Simulation summary

An O atom (bonded to 1 In, 1 Ga and 1 Zn; 3.08 Å from the defect) at an O vacancy holding one H (charge -1; as H on metal; the missing O was bonded to 1 In and 3 Zn; nearest metals Zn at 1.7 Å, Zn at 1.9 Å, Zn at 2.6 Å, In at 3.1 Å and Ga at 3.3 Å) in amorphous form of InGaZnO4 was studied in LAK on r2SCAN geometries (remark: such values missed their lab check; a learned potential made the glass; metals trap two of the electrons, and in HSE06 such forms are almost never as stable as charge +1), where its nuclear quadrupole coupling constant C_Q of ¹⁷O equals 4.51 MHz.